Ba₂P₂O₇ [C2/m] | DFT-HSE06 | formation energy -2.89 eV/atom
SrCuSb [P4/nmm] | SevenNet-0 (machine-learned potential) | formation energy -0.62 eV/atom
Nb₂Re₇ [P3̄m1] | DFT-r2SCAN | formation energy 0.01 eV/atom
CsRbHgTe [P4̄3m] | PBEsol+D3(BJ) (remark: doubtful: it includes the strain energy of another functional's geometry) | formation energy -0.70 eV/atom
CrPt₄Ni₃ [I4/mmm] | DFT (LDA) | formation energy -0.13 eV/atom
La₂SbTe [Imma] | DFT-PBEsol | formation energy -1.46 eV/atom
MgV2O5 [Cmcm] | DFT-PBEsol | formation energy -2.54 eV/atom
alpha-Zn₂V₂O₇ | DFT-r2SCAN | formation energy -2.24 eV/atom
LiVPt₂ [P4/mmm] | MACE-MPA-0 (machine-learned potential) | formation energy -0.59 eV/atom
CaCo₂Si₂ [I4/mmm] | MS0 | formation energy -0.46 eV/atom
AuZnInSe3 [Cm] | SOGGA | formation energy -0.33 eV/atom
Mn₄P₃ [C2/m] | DFT-HSE06 (remark: doubtful: it includes the strain energy of another functional's geometry) | formation energy -0.06 eV/atom
LaIr₂Ga₂ [I4/mmm] | SevenNet-l3i5 (machine-learned potential) | formation energy -0.70 eV/atom
CaTlO₆I [P312] | DFT-PBEsol | formation energy -1.22 eV/atom
LaAgInGa₂ [Imm2] | DFT-PBEsol | formation energy -0.49 eV/atom
SrZn₂Ga₂ [P4/nmm] | BEEF-vdW (remark: doubtful: it includes the strain energy of another functional's geometry) | formation energy -0.34 eV/atom
TiMo₂Ni [R3̄m] | DFT-HSE06 (remark: doubtful: it includes the strain energy of another functional's geometry) | formation energy 0.37 eV/atom
Rb₆OSe₂ [P3̄m1] | MS2 (remark: doubtful: it includes the strain energy of another functional's geometry) | formation energy -1.08 eV/atom
Ti2VPtN [P4/mmm] | vdW-DF-C09 | formation energy -1.31 eV/atom
Cu2Ag [I4/mmm] | rMS-RPBEl | formation energy 0.08 eV/atom
Fe₅Co₂Ni [R3m] | DFT-HSE06 (remark: doubtful: it includes the strain energy of another functional's geometry) | formation energy -0.17 eV/atom
SrLi₂Pd [Cmcm] | DFT-PBEsol | formation energy -0.29 eV/atom
Li₅PSe [P4/mmm] | DFT (LDA) | formation energy -0.94 eV/atom
WNb₂S₄Se₂ [P3m1] | DFT (LDA) (remark: doubtful: it includes the strain energy of another functional's geometry) | formation energy -1.02 eV/atom
RhAgPtAl₅ [P3m1] | DFT (LDA) (remark: doubtful: it includes the strain energy of another functional's geometry) | formation energy -0.54 eV/atom
LaFCl₂ [R3m] | RPA@r²SCAN | formation energy -3.22 eV/atom
Fr₉SbAs₂ [Immm] | DFT-r2SCAN | formation energy -0.35 eV/atom
Mo3NbAl2N2 [P3m1] | DFT-r2SCAN | formation energy -0.41 eV/atom
Ti2TaNbC3 [Cm] | RPA@r²SCAN (remark: doubtful: it includes the strain energy of another functional's geometry) | formation energy -0.79 eV/atom
ScSnIO6 [P312] | MS-B86bl | formation energy -1.37 eV/atom
Mo₃VO₈ [Pmm2] | DFT-PBEsol | formation energy -1.87 eV/atom
In2AsAl2P5 [I-4m2] | MACE-MPA-0 (machine-learned potential) (remark: doubtful: it relaxed to a cell whose proportions differ from the given one's by over 8%) | formation energy -0.24 eV/atom